Calculated properties

Calculations on Fe₇PtN₂ (space group Fm3̄m, No. 225) with r2SCAN yield a ΔHf of -0.14 eV per atom.
With r2SCAN, we obtain for γ2-Mn₅Al₈ a mean E_vac for a set of vacancies of 0.56 eV.